Simulation summary

We ran DFT (r2SCAN) on SrHfTiIr2 in I-4m2 and found that its calculated band gap is 0.00 eV.